First-principles data

* BaCm(PO₄)₂ (No. 15): r2SCAN meta-GGA average Ba Bader charge 1.73 e, average QTAIM charge on Cm 2.41 e, average P Bader charge 3.87 e, average O Bader charge -1.49 e
* CaPd₃S₄ (No. 223): r2SCAN meta-GGA average Ca Bader charge 1.52 e, average Pd Bader charge 0.37 e, average S Bader charge -0.66 e
* Al₂Au₄Cu₃ (No. 12): r2SCAN meta-GGA average Cu Bader charge 0.11 e, average Au Bader charge -1.04 e, average Al Bader charge 1.91 e
* BaSr₄Te₅ (No. 139): r2SCAN+rVV10 B/G ratio 1.62, longitudinal elastic wave velocity (v_l) 3.65 km/s, sound velocity v_T (shear mode) 2.12 km/s, Debye sound velocity v_D 2.36 km/s, Debye temperature θ_D 208 K, amorphous limit of the lattice thermal conductivity 0.39 W/mK
* Bi₂Li₄Ra (No. 166): r2SCAN+rVV10 6s-projected electron count per Bi site in the occupied bands 1.8, mean energy of the filled bismuth 6s states measured from the valence band edge -9.97 eV, 6p-projected electron count per Bi site in the occupied bands 4.9, mean energy of the filled bismuth 6p states measured from the valence band edge -1.48 eV
* Si₂SrZn₂ (No. 11): r2SCAN meta-GGA real part of the dielectric constant at a wavelength of 633 nm 14, imaginary part of the dielectric function at 633 nm 18
* Br₄ILiU (No. 12): HSE06 hybrid DFT calculated bandgap energy 2.76 eV
* Cl₁₀NbP (No. 2): r2SCAN+rVV10 average Nb Bader charge 2.47 e, average P Bader charge 3.00 e, average Cl Bader charge -0.55 e
* VI3 (C2/c): HSE06 hybrid DFT calculated bandgap energy 1.66 eV [measured: VI3 (phase not stated): band gap = 0.6 eV (bulk)]
* Ba₈In₆O₁₇ (No. 12): r2SCAN shifted to the HSE06 gap calculated optical absorption onset relative to E_g 0.57 eV, threshold energy for direct absorption of 10 per micrometer 4.52 eV, direct optical absorption coefficient α at λ = 589 nm 0.15 per μm, photovoltaic efficiency limit of a 0.5 μm film from direct optical transitions 13.0 %
* BaH₂S₈ (No. 2): HSE06 hybrid DFT calculated bandgap energy 2.96 eV
* AuMg₆Zn₅ (No. 10): r2SCAN meta-GGA spectral reflectance R(λ) at 450 nm 74 %, spectral reflectance R(λ) at 550 nm 89 %, spectral reflectance R(λ) at 633 nm 91 %, spectral reflectance R(λ) at 650 nm 91 %